DFT results

| Compound | Theory | Remark | Result |
|---|---|---|---|
| substitutional Sb on the S site in freestanding 2H-WS2 monolayer | r2SCAN+rVV10 | a lower bound, as the guest's own compounds aren't counted; not checked against measurements | W-rich formation energy for charge state q = 0, with antimony supplied from solid Sb 1.62 eV; S-rich formation energy for charge state q = 0, with antimony supplied from solid Sb 2.89 eV |
| adatom of H on free-standing monolayer WSe2 (2H) under 4% biaxial tension | HSE | depends on the cell's size; the same atoms are lower as another defect; not checked against measurements | ΔH_f(q = 0) vs H2 gas 1.76 eV |
| Pd substitutional at the S site of freestanding single-layer 1T-SnS2 | rev-vdW-DF2 | not checked against measurements | formation energy when neutral (from fcc Pd and α-S) 1.61 eV |
| complex of C_S and an adjacent in-plane V_S in a free-standing 2H-phase MoS2 monolayer | r2SCAN+rVV10 | a lower bound, as the guest's own compounds aren't counted; not checked against measurements | neutral formation energy, Mo-rich, with C from graphite 4.11 eV; neutral formation energy, S-rich, with C from graphite 6.89 eV |